Calculated properties

## cubic LuZr3 [#221], (100) slab
PBE results
specific surface energy: 1.28 J/m²

## CrB-type LuGa, (010) slab
PBE results
specific surface energy: 0.92 J/m²

## defect chalcopyrite HgAl2Se4 [#82]
r²SCAN+rVV10 results
calculated electronic band gap: 1.96 eV

## rhombohedral potassium niobate
r2SCAN results
calculated electronic band gap: 2.74 eV

## PbBrF [P4/nmm]
r²SCAN+rVV10 results
volumetric mass density: 7.71 g cm⁻³
energy above the lowest-energy combination of other phases: -44 meV atom⁻¹
E_coh: 3.68 eV per atom

## rhombohedral Rb3Cu3Sb2 [#166]
r²SCAN+rVV10 results
formation energy per atom: -0.25 eV per atom

## WSe2, doped with 10^18 cm⁻³ As, grown at 1100 °C with anion share 0.1
VASP (PBEsol with hybrid band edges) results
remark: in holes, at the solubility limit
log₁₀(doping limit/cm⁻³): 18.67

## GaAs doped to 10^18.42 cm⁻³ with beryllium, grown at 550 °C in 10^−1 bar of hydrogen with the anion chemical potential a fraction 0.52 of the way from the anion-poor to the anion-rich limit, and subsequently annealed at 550 °C
HSE (33% exact exchange) defect energies in mass action results
log₁₀ of the hole density in cm⁻³: 18.42
thermodynamic supersaturation: -0.348 eV

## Al2O3: α-Al2O3 with 1 Al, 1 F and 2 N added, and 3 O removed, in charge state +2, structure 463c47
Our DFT code (PBEsol) results
energy difference ΔE with respect to the starting configuration: -0.09 eV

## tetragonal ReGaSi [#129]
r2SCAN results
volumetric mass density: 11.56 g cm⁻³
energy above the lowest-energy combination of other phases: -43 meV atom⁻¹
E_coh: 5.34 eV per atom

## W2AlB4 [Immm]
r2SCAN results
formation energy per atom: -0.18 eV per atom

## monoclinic Tb2HfN2S2 [#14]
r2SCAN results
remark: 4f moments left out
net magnetization: 0.00 μ_B/atom